DFT results

- YBa2F7 [No. 14]: r²SCAN centroid of the Ba-projected phonon DOS 107 cm-1, centroid of the Y-projected phonon DOS 203 cm-1, centroid of the F-projected phonon DOS 247 cm-1
- Ni16Mg6As7 [No. 225]: r²SCAN mean atomic volume 13 Å³ per atom
- BiAgOS [No. 129]: HSE06 with spin–orbit coupling undoped thermopower S at 600 K with relaxation time inversely proportional to the DOS -903 μV K⁻¹, undoped thermopower S at 900 K with relaxation time inversely proportional to the DOS -604 μV K⁻¹
- ThNI [No. 129], valence-band holes: HSE06 with spin–orbit coupling Seebeck coefficient at 600 K and a carrier concentration of 1e+18 cm⁻³ 538 μV K⁻¹, Seebeck coefficient at 600 K and a carrier concentration of 1e+19 cm⁻³ 344 μV K⁻¹, Seebeck coefficient at 600 K and a carrier concentration of 1e+20 cm⁻³ 179 μV K⁻¹, Seebeck coefficient at 600 K and a carrier concentration of 1e+21 cm⁻³ 124 μV K⁻¹
- PtAsP [P213], electrons: HSE06 with spin–orbit coupling (PF/τ)_max (300 K) 15 ×10¹⁰ W/(m K² s), (PF/τ)_max (600 K) 48 ×10¹⁰ W/(m K² s), (PF/τ)_max (900 K) 88 ×10¹⁰ W/(m K² s)
- TiP2O6F2 [P-3]: r²SCAN+rVV10 mean force-constant self-term for Ti 398 N/m, mean force-constant self-term for P 1043 N/m, mean force-constant self-term for O 375 N/m, mean force-constant self-term for F 254 N/m
- Ni3Zr3Sb4 [No. 220]: r²SCAN mean force-constant self-term for Zr 110 N/m, mean force-constant self-term for Ni 148 N/m, mean force-constant self-term for Sb 164 N/m
- Ga5PdLa3O14 [No. 150], valence-band holes: r²SCAN with spin–orbit coupling (remark: The holes are so heavy that they may hop rather than move in bands, which the calculation assumes) Seebeck coefficient at 600 K and a carrier concentration of 1e+18 cm⁻³ 809 μV K⁻¹, Seebeck coefficient at 600 K and a carrier concentration of 1e+19 cm⁻³ 610 μV K⁻¹, Seebeck coefficient at 600 K and a carrier concentration of 1e+20 cm⁻³ 412 μV K⁻¹, Seebeck coefficient at 600 K and a carrier concentration of 1e+21 cm⁻³ 212 μV K⁻¹
- Ca4BiNTe [Cmcm]: r²SCAN+rVV10 root-mean-square displacement of Ca along one axis at 298 K 0.100 angstrom, root-mean-square displacement of Bi along one axis at 298 K 0.092 angstrom, root-mean-square displacement of N along one axis at 298 K 0.087 angstrom, root-mean-square displacement of Te along one axis at 298 K 0.097 angstrom
- scrutinyite-type SnO2, electrons as charge carriers: r²SCAN with spin–orbit coupling Seebeck coefficient at 600 K and a carrier concentration of 1e+18 cm⁻³ -384 μV K⁻¹, Seebeck coefficient at 600 K and a carrier concentration of 1e+19 cm⁻³ -196 μV K⁻¹, Seebeck coefficient at 600 K and a carrier concentration of 1e+20 cm⁻³ -62 μV K⁻¹
- YSi3N5 [P212121]: r²SCAN static k value 15
- MnSr6N5 [No. 193]: r²SCAN specific heat c_v at 298 K 0.402 J g⁻¹ K⁻¹
- Sn2CsBr5 [No. 140], electrons as charge carriers: HSE06 with spin–orbit coupling Seebeck coefficient at 300 K and a carrier concentration of 1e+18 cm⁻³ -481 μV K⁻¹, Seebeck coefficient at 300 K and a carrier concentration of 1e+19 cm⁻³ -283 μV K⁻¹, Seebeck coefficient at 300 K and a carrier concentration of 1e+20 cm⁻³ -96 μV K⁻¹, Seebeck coefficient at 300 K and a carrier concentration of 1e+21 cm⁻³ -59 μV K⁻¹
- Nb2AlC MAX phase [P63/mmc]: r²SCAN critical temperature for superconductivity with Coulomb parameter μ* = 0.10 0.45 K, critical temperature for superconductivity with Coulomb parameter μ* = 0.16 0.00 K
- ZrGeO4 [I41/amd], at 600 K: r²SCAN single-grain lattice thermal conductivity κ_l (a axis, 100 nm grain) 5.2 W m-1 K-1, κ_L ∥ b (within one 100 nm grain) 5.2 W m-1 K-1, lattice contribution to the thermal conductivity along c within one grain of size 100 nm 6.2 W m-1 K-1
- Nb4SrO11 [No. 182]: r²SCAN first-neighbor distance r(Nb–O) 1.96 angstrom, first-neighbor distance r(Sr–O) 2.53 angstrom